Calculated properties

Ga2AlAs2Sb (010) (Imm2), film thickness 6.2 Å; HSEsol; computed energy gap: 0.5 eV